First-principles data

interstitial H in amorphous In-W-Zn oxide (In:W:Zn = 3:1:2), mean over O sites bonded to 2 Zn; r2SCAN meta-GGA (remark: a learned potential made the glass; not checked against measurements); energy relative to the average O site (charge +1): 0.20 eV
Q³ α-cristobalite SiO2(101) surface (4.9 SiOH nm⁻²), band of the O-H stretch of weakly hydrogen-bonded OH bonded to Si (the higher in wavenumber of 2 such; 2 modes per cell) at the reacting site before the step O-H* + BCl3 → O-BCl2* + HCl, simulation cell of 1.6 nm²; DFT (PBEsol) (remark: not checked against measurements); infrared intensity (per cell, field normal to the surface): 3.4 km/mol
diffusion of the pair of substitutional Cu and a vacancy on Ti sites along the Σ3 (111)[1-10] symmetric tilt grain boundary in rock-salt TiN; DFT (PBEsol) (remark: not checked against measurements); migration barrier (along [1-10]): 3.12 eV; migration barrier (along [11-2]): 3.12 eV; migration barrier in the easiest direction minus the bulk's: 0.12 eV; migration barrier in the easiest direction minus the bulk's, plus the segregation energy: 0.24 eV
amorphous Ga-Zn oxide (Ga:Zn = 1:5), interstitial H (charge -1); r2SCAN meta-GGA (remark: not checked against measurements; a learned potential made the glass; without the cell's charged background, about 0.2 eV higher per unit of positive charge; with the core hole its sign may differ; some sites include a lasting rearrangement of the glass; most sites probably have a lower form); initial-state O 1s binding-energy shift (averaged over the O within 4 Å of the defect, relative to the same atoms without it, mean over 27 sites): -0.12 eV; initial-state O 1s binding-energy shift (averaged over the O within 4 Å of the defect, relative to the same atoms without it, lowest of 27 sites): -0.30 eV; initial-state O 1s binding-energy shift (averaged over the O within 4 Å of the defect, relative to the same atoms without it, highest of 27 sites): 0.09 eV
dissociation of adsorbed IrCl(CO)3 into adsorbed Ir(CO)3 and Cl on NH-precovered Ir(111) (5.8 NH per nm²), A = 1.03 nm²; harmonic transition-state theory on r²SCAN+rVV10//rev-vdW-DF2 (remark: the same calculation in rev-vdW-DF2 missed its lab check on clean surfaces' barriers; the saddle has no imaginary mode on a rigid slab; may be too fast, as any rise to the separated fragments isn't counted); log10 of the reaction probability per collision from the gas (300 °C, if the layer doesn't block it): 0.0
the reaction Mo(cyclo[CCHCHCHCHCH])(C6H6)* → Mo(C6H6)* + cyclo[CCHCHCHCHCH]* on Mo(111); harmonic transition-state theory on optB88-vdW//rev-vdW-DF2 (remark: the same calculation in rev-vdW-DF2 missed its lab check on barriers; an adsorbate's ring lies on the surface, and has nearly left its metal); log10 of the forward rate constant in s⁻¹ (200 °C): 9.5; log10 of the forward rate constant in s⁻¹ (300 °C): 10.0; log10 of the forward rate constant in s⁻¹ (400 °C): 10.4
α-quartz GeO2 [P3121], defect pair of a missing germanium atom and a fluorine-for-oxygen substitution, charge -3, atom: F with 1 Ge at 1.72 Å, part of the defect; r²SCAN ΔSCF (remark: such values missed their lab check, which had only other elements); final-state (screening) part of the F 1s shift (relative to F on O's site at charge +1): 0.32 eV
N vacancy with added H and F near the interface of Si3N4 on Si(001), in the silicon, 0.1 Å away from interface 1; HISS (remark: one site in one model; not checked against measurements); binding energy (positive if bound) relative to a free H atom and a free F atom (charge +1 before and after): 9.09 eV; binding energy (positive if bound) relative to a free H atom and a free F atom (charge 0 before and after): 8.79 eV; binding energy (positive if bound) relative to a free H atom and a free F atom (charge -1 before and after): 8.31 eV; binding energy (positive if bound) relative to a free H atom and a free F atom (Fermi level at the VBM of Si): 9.09 eV; binding energy (positive if bound) relative to a free H atom and a free F atom (Fermi level at mid-gap of Si): 8.92 eV; binding energy (positive if bound) relative to a free H atom and a free F atom (Fermi level at the CBM of Si): 8.55 eV
free-standing Hf0.5Zr0.5O2 slab (parent phase: tetragonal P42/nmc, orientation: (100), cation layers: 8), hkl referred to a 3.6×3.6×5.2 Å cell, Hf/Zr alternating planes, each face with 1 × (2 N for 3 O) per 37 Å²; one-shot HSE06 on r²SCAN+rVV10 orbitals and geometries (remark: not checked against measurements; it may have no barrier to the lower form; only metastable); surface energy (mean of both faces, relative to the crystal and free NH3 and H2O at 0 K): 3.23 J/m²; energy relative to the bulk monoclinic (P21/c) phase and free NH3 and H2O at 0 K: 1060.6 meV per cation
one Sr atom on free-standing monolayer 1T-HfS2 with two S vacancies, one in each face and as close as they can be; HSE06+rVV10 on r²SCAN+rVV10 geometries (remark: the same calculation in r2SCAN+rVV10 missed its lab check); binding energy (at its deepest site, against the free atom, positive if bound): 3.25 eV; energy relative to the free atom (at the transition state for passing through): -1.07 eV; energy relative to an adatom on the pristine sheet (at its deepest site): 0.07 eV; energy relative to an adatom on the pristine sheet (at the transition state for passing through): 2.25 eV
O diffusion along the coherent interface of W(001) with TiN(001), coincidence-site match of 1:1 surface cells, θ = 0°, TiN strain 5.9%, 5.9%; r2SCAN meta-GGA (remark: this method missed its lab check; an idealized interface); migration barrier of the interstitial O (along [010]): 0.41 eV; migration barrier of the interstitial O (along [-100]): 0.41 eV
W substituting for Al at the Σ7 (321)[-111] symmetric tilt grain boundary in CsCl-type RuAl, 3.0 solute atoms per nm²; r²SCAN + Landauer transport (remark: this method missed its lab check on pure metals' clean boundaries; the solute hardly binds there; the solute's site lies off the boundary plane; may not be converged); specific resistance added to the clean boundary's: 0.78 fΩ m²; specific resistance: 1.90 fΩ m²; mean electron reflection probability: 72.2 %; Landauer conductance per area: 0.3798 ×10¹⁵ S/m²
Bi_1 on Rh(110); DFT (PBEsol) (remark: the same calculation in r2SCAN+rVV10 missed its lab check on barriers); hopping diffusion barrier in the easiest direction: 0.547 eV; hopping diffusion barrier in the second easiest direction: 1.424 eV; barrier for exchange with a surface atom: 1.202 eV
gaseous WO2Cl, name: chlorodioxotungsten; binary-encounter-Bethe (BEB) theory on G0W0 levels//ωB97X-D3(BJ) (remark: not checked against measurements); total electron-impact ionization cross section at 12 eV: 0.125 Å²; total electron-impact ionization cross section at 15 eV: 1.03 Å²; total electron-impact ionization cross section at 20 eV: 3.48 Å²; total electron-impact ionization cross section at 30 eV: 6.77 Å²; total electron-impact ionization cross section at 50 eV: 9.68 Å²; total electron-impact ionization cross section at 70 eV: 10.5 Å²
product complex of the gas-phase ligand exchange BH(CH3)2 + BH3 → BH2CH3 + BH2CH3, in the singlet electronic state; ωB97X-D3(BJ); entropy at 298 K and 1 bar relative to the separated reactants: -168.2 J/(mol K); B-B distance (additional bond between the two reactants): 1.78 Å; B-B Mayer bond order (additional bond between the two reactants): 0.35; B-H distance (additional bond between the two reactants): 1.32 Å; B-H Mayer bond order (additional bond between the two reactants): 0.47; total Hirshfeld charge on the first reactant's atoms: -0.08 e
Ge(100)-(2×1), with one H on each dimer atom, after adsorbing 12.5 O per nm², removal of one surface atom as Ge(g), 1.28 nm² cell; rev-vdW-DF2//r²SCAN+rVV10 (remark: not checked against measurements; a rebuilt layer, which a real surface needn't reach; an upper bound); removal energy (at the easiest site found, with any ligands taken from the surface): 5.66 eV
bixbyite Y2O3, defect pair of a silicon-for-yttrium substitution and a fluorine-for-oxygen substitution, q = -2, 6-fold coordinated Y site, host Y–O bond lengths 2.25–2.33 Å; r2SCAN meta-GGA; Bader charge of O (one atom 5.7 Å from the defect's centre): -1.46 e
sinoite (Si2N2O), defect pair of an oxygen-on-nitrogen antisite defect and a boron-for-silicon substitution, charge -1, spin 1/2, about C1 symmetry, nucleus: O with 2 Si at 1.60 to 1.64 Å, 2.92 Å from the atom with the most spin; r²SCAN on HSE06 geometries (remark: this charge is never the stable one); quadrupole coupling eQVzz/h of ¹⁷O: -4.89 MHz; net spin on the atom (in its Voronoi cell): 0.074 electrons
Si(100)-(2×1), with one H on each dimer atom, band of the antisymmetric C-H stretch of CH3 bonded to O (4 modes per cell) at the reacting site after the step Si-H* + SiPh(OMe)3 → Si-SiPh(OMe)2* + MeOH, 1.2 nm² cell; rev-vdW-DF2 (remark: not checked against measurements; the product may have lower forms); infrared intensity (per cell, field normal to the surface): 8.0 km/mol
clean (010) surface of β-Ga2O3, Al atom (in C4H10Al; bonded to 2 C, and to 2 O of the surface) of reacted AlEt3 (split into C4H10Al (on Ga and O) and C2H5 (on Ga)), at a coverage of 0.73/nm²; HSE06 ΔSCF on r²SCAN+rVV10 geometries (remark: its lab check passed, but had no case like this; the surface is metastable, as it has a lower form; its calibration, in a metal, may not carry over; other products may be lower); core-level Al 2p3/2 binding energy (from the vacuum level of the adsorbate-free surface, calibrated to one measured line): 79.89 eV
Hdmap adsorbed on Al-terminated NiAl(100), Hdmap: 1-dimethylamino-2-propanol; rev-vdW-DF2; zero-point energy change on adsorption: 0.04 eV; net Bader charge on the adsorbate: -0.36 e; work function change on adsorption (one adsorbate per 1.0 nm²): -1.56 eV; highest harmonic wavenumber of the adsorbate: 3117 cm-1
a-In-Ga-O (cation ratio In:Ga = 2:1), In atom (neighbours O at 2.06, 2.07, 2.29 and 2.39 Å; H at 1.72 Å; nearest metal In at 3.17 Å; 1.72 Å from the defect) at an O vacancy holding two H (charge 0; as two H on metals; the missing O was bonded to 2 In and 1 Ga; nearest metals Ga at 1.9 Å, In at 2.0 Å, In at 2.1 Å, In at 3.4 Å and In at 3.8 Å); r2SCAN meta-GGA (remark: such values missed their lab check, which had only other elements; a learned potential made the glass; the structure isn't a minimum in HSE06; includes a lasting rearrangement of the glass); quadrupole coupling C_Q of ¹¹⁵In: -422 MHz; field-gradient asymmetry η: 0.69
4H-SiC [P63mc], Mg on Si's site next to Ti on Si's site, 4H polytype, charge -2, on the Si site with 4 C at 1.88 to 1.89 Å; r2SCAN meta-GGA; Bader charge of Si (one atom 3.5 Å from the defect's centre): 2.73 e; Bader charge of C (one atom 3.5 Å from the defect's centre): -2.75 e; Bader charge of Si (one atom 4.0 Å from the defect's centre): 2.75 e; Bader charge of Si (mean over 2 atoms 4.1 Å from the defect's centre): 2.74 e; Bader charge of Si (one atom 4.6 Å from the defect's centre): 2.75 e
Ru(C6H6)(chd) adsorbed on Ru(10-15) precovered with 5.9 CO per nm², 1.69 nm² cell, chd: 1,3-cyclohexadiene; optB88-vdW//rev-vdW-DF2 (remark: the same calculation in rev-vdW-DF2 missed its lab check on clean surfaces; an adsorbate's ring lies on the surface, and has nearly left its metal; an adsorbed state may be short-lived); change in adsorption energy from the clean surface (positive if weaker): -0.05 eV
ferroelectric orthorhombic HfO2, defect pair of a hydrogen interstitial defect and a titanium-for-hafnium substitution, charge +2, spin 1/2, about C1 symmetry, nucleus: Ti with 7 O at 1.89 to 2.43 Å and 1 H at 2.33 Å, part of the defect, 2.07 Å from the atom with the most spin; r²SCAN on HSE06 geometries (remark: not checked against measurements; the electron may be partly the host's own); quadrupole coupling eQVzz/h of ⁴⁷Ti: 39.8 MHz
β-Si3N4(10-10) surface, modified from bare by replacing 2 N with 3 O (3.0 nm⁻²), recoil ejection of Si from the surface, kick along the outward normal to Si, 2 Si-N and 2 Si-O bonds to the surface, 0.88 Å below the highest atom, 1.32 nm² cell at 0 K, one trajectory at 21.42 eV recoil; r²SCAN molecular dynamics; kinetic energy of the Si along the normal (at 4.55 fs): 18.23 eV; kinetic energy of the Si along the normal (at 9.68 fs): 14.18 eV; kinetic energy of the Si along the normal (at 14.29 fs): 13.03 eV; kinetic energy of the Si along the normal (at 20.15 fs): 11.41 eV; kinetic energy of the Si along the normal (at 26.53 fs): 8.82 eV; kinetic energy of the Si along the normal (at 32.64 fs): 6.38 eV
luzonite Ga0.75Al0.25As, nitrogen interstitial defect, ordered alloy; HSE06 hybrid DFT (remark: a lower state may be missing; a charge may not be stable; this method missed its lab check); highest stable charge: 1 e
bulk GaN (P63mc) in which titanium occupies 2.78% of the gallium positions (impurity density 1.2×10²¹ cm⁻³), neutral dopants in periodic images, cell of undoped host at r2SCAN, Cs, no SOC; TASK on r²SCAN geometries (remark: not checked against measurements; another form is close in energy, and other methods may prefer it; one dopant per cell can't show mixed charge states; dopant states pin the Fermi level, so the carrier count is an estimate); number of free electrons per dopant: 0.06
zinc-blende AlAs [F-43m], defect pair of a missing arsenic atom and a missing aluminum atom, charge 0, atom: As with 3 Al at 2.40 to 2.43 Å, 2.2 Å from the defect; r2SCAN meta-GGA; Bader charge of As (ground state): -1.80 e; change in the Bader charge of As (from the perfect crystal): 0.19 e
GaAs (F-43m) with Al on 3.12% of the Ga sites (6.9×10²⁰ cm⁻³), periodic array of neutral dopants, at the undoped r2SCAN lattice, no spin-orbit coupling; LAK on r²SCAN geometries (remark: not checked against measurements); band velocity relative to the undoped band's (corrected for the array's band folding, conduction band, at the level that one electron per dopant would reach): 0.99; spectral weight kept by the unfolded band (conduction band, at the level that one electron per dopant would reach): 99 %; share of the band on Al (conduction band, at the level that one electron per dopant would reach): 0.7 %; share of the band on the replaced atom before doping (conduction band, at the level that one electron per dopant would reach): 1.9 %
a-In-Zn-O (cation ratio In:Zn = 2:1), O atom (bonded to 4 In; 3.10 Å from the defect) at an O vacancy holding one H (charge +1; as H on metal; the missing O was bonded to 4 In; nearest metals In at 1.9 Å, In at 2.1 Å, In at 2.4 Å, In at 2.6 Å and In at 3.3 Å); LAK on r²SCAN geometries (remark: such values missed their lab check; a learned potential made the glass); quadrupole coupling C_Q of ¹⁷O: 2.01 MHz
ordered In0.75Al0.25As [P-43m], potassium-for-indium substitution, ordered alloy; HSE06 hybrid DFT (remark: spin-orbit coupling matters here, and is left out; a charge may not be stable); transition level above valence band (0/-1): 0.57 eV; transition level below conduction band (0/-1): 0.47 eV; transition level above valence band (-1/-2): 0.75 eV; transition level below conduction band (-1/-2): 0.29 eV